Task: estimate the r2SCAN result for the (001) surface plane of gasparite-(La) (lanthanum arsenate) (top layer O, then 2 O).
Answer: Δz of surface O (positive away from the slab center) -0.07 angstrom

Q: What does r²SCAN+rVV10 give for the (110) surface plane of chalcopyrite silver aluminum telluride (top layer Te, then AgAl)?
A: The Δz of surface Te (positive away from the slab center) is 0.48 angstrom.

Task: estimate the r2SCAN result for the (010) surface of LaPt [Cmcm] (ending in La over Pt).
Answer: Δz of surface La (positive away from the slab center) -0.05 angstrom

Q: What does r2SCAN give for the (210) surface plane of cubic PTO [Pm-3m, No. 221] (top layer a half layer of PbO, then TiO₂)?
A: The Δz of surface Pb (positive away from the slab center) is -0.17 angstrom and the Δz of surface O (positive away from the slab center) is -0.13 angstrom.

Q: What does r2SCAN give for the (11-20) surface plane of Cu1 Ho3 S7 Si1 [P6₃, No. 173] (top layer Ho, then HoS)?
A: The Δz of surface Ho (positive away from the slab center) is -0.37 angstrom.

Q: What does r2SCAN give for the (010) surface plane of Ba4 Ir3 O10 [P2₁/c, No. 14] (top layer O, then IrO₂)?
A: The Δz of surface O (positive away from the slab center) is -0.02 angstrom.

Task: estimate the r2SCAN result for the (101) surface plane of Co1 Ru1 [Pmma, No. 51] (top layer Co, then Ru).
Answer: Δz of surface Co (positive away from the slab center) -0.13 angstrom

Task: estimate the r2SCAN result for the (111) surface plane of Mn1 Sb1 Sn1 [Fmmm, No. 69] (top layer Sb, then Mn).
Answer: Δz of surface Sb (positive away from the slab center) 0.29 angstrom

Q: What does r2SCAN give for the (10-10) surface plane of hexagonal Fe₃Sn (top layer Sn, then Fe)?
A: The Δz of surface Sn (positive away from the slab center) is 0.11 angstrom.

Task: estimate the r2SCAN result for the (110) surface plane of F6 Ga1 Y1 [Fm-3m, No. 225] (top layer 2 F, then YGaF₂).
Answer: Δz of surface F (positive away from the slab center) -0.09 angstrom

Q: What does r²SCAN+rVV10 give for the (0001) surface of InSiTe [R-3m] (ending in Te over In)?
A: The Δz of surface Te (positive away from the slab center) is 0.00 angstrom.

Task: estimate the r2SCAN result for the (101) surface plane of Ga1 Ni6 W1 [P4/mmm, No. 123] (top layer a half layer of NiGa, then 2 Ni).
Answer: Δz of surface Ni (positive away from the slab center) -0.14 angstrom and Δz of surface Ga (positive away from the slab center) -0.17 angstrom

Task: estimate the r2SCAN result for the (13-3) surface plane of β-lithium metatitanate [C2/c, No. 15] (top layer Li₂TiO₃, then Li₂TiO₃).
Answer: Δz of surface Ti (positive away from the slab center) -0.13 angstrom

Task: estimate the r²SCAN+rVV10 result for the (011) surface plane of Ba2 Bi3 [Immm, No. 71] (top layer Bi, then Ba).
Answer: Δz of surface Bi (positive away from the slab center) 0.06 angstrom

Task: estimate the r2SCAN result for the (101) surface plane of Ca2 Cu2 Ga1 [Immm, No. 71] (top layer a half layer of Cu, then Ca).
Answer: Δz of surface Cu (positive away from the slab center) -0.23 angstrom

Task: estimate the r2SCAN result for the (101) surface of Ti3RuO8 [Immm] (ending in half a plane of O over half a plane of RuO2, half a plane of O and Ti).
Answer: Δz of surface O (positive away from the slab center) -0.09 angstrom